| Crystal | Symmetry | System | Functional | Remark | C_Q(⁶⁹Ga) [MHz] | Atomic spin population (Voronoi partitioning) [electrons] |
|---|---|---|---|---|---|---|
| gallium mononitride | - | molybdenum interstitial, charge +2, spin 1, about Cs symmetry, nucleus: Ga with 4 N at 1.83 to 2.06 Å and 1 Mo at 2.43 Å, 2.43 Å from the atom with the most spin, mean of 2 alike | PBEsol on HSE06 geometries | - | -59.2 | 0.029 |
| beta-gallium sesquioxide | C2/m | complex formed by the oxygen self-interstitial and a hafnium substitutional on gallium, charge 0, spin 1/2, on the Ga site with 6 O at a mean 2.00 Å, about C1 symmetry, nucleus: Ga with 5 O at 1.86 to 2.00 Å, 2.0 Å from the atom with the most spin | r2SCAN on HSE06 geometries | this charge is never the stable one | 20.8 | -0.009 |